DFT results

Q: What does r2SCAN give for Co2 Ni1 Pt1(113) surface [P42/mmc]?
A: The workfunction is 4.82 eV.

Q: What does r2SCAN give for the (100) surface of KBa3AgHgSb2 [Pmm2] (remark: may be polar)?
A: The surface energy per unit area is 0.45 J m-2.

Task: estimate the r2SCAN result for Mo8 N1 O15 [P1] (wavelength: 555, thickness: 200).
Answer: CIELAB b* -1, chroma 9, flat-surface absorptance averaged over the solar spectrum 61 %, visible light transmission (VLT) at 200 nm film thickness 2 %, width of the spectral range with hyperbolic behavior 0.00 eV and polarization contrast in reflectance at 555 nm 9 points

Task: estimate the HSE06 result for Ba3 Hf1 Nb4 O15 [P4bm].
Answer: calculated smallest valence-to-conduction band separation at the same k-point 3.68 eV and calculated electronic band gap Eg with SOC included 3.65 eV

Q: What does G0W0 from r²SCAN give for RuBe4Al [F-43m] (start: r²SCAN)?
A: The inelastic lifetime τ of 2 eV electrons in the G0W0 approximation is 13.5 fs, the G0W0 electron inelastic scattering length at 2 eV is 4.7 nm, the hot-hole lifetime at 2 eV (G0W0) is 3.1 fs, the G0W0 hole inelastic mean free path at 2 eV is 0.9 nm and the G0W0 electron inelastic scattering length at 5 eV is 1.7 nm.

Q: What does r2SCAN give for C1 F2 Gd2 [P-3m1]?
A: The rigidity modulus is 68 GPa and the Young's modulus (Y) is 170 GPa.

Q: What does r²SCAN, for one domain at 0 K give for scandium orthoaluminate (ScAlO3) [R3c]?
A: The abs(d33) is 10.1 pC/N.

Q: What does r²SCAN+rVV10 give for Al1 Bi1 Cd1 Mg1 Te2 [Imm2]?
A: The V/N is 33.3 Å^3/atom.